First-principles data

Task: estimate the PBE result for a sheet of MnBi2Te4 (+1.5% biaxial strain in its plane).
Answer: max. atomic spin moment ms 4.082 μB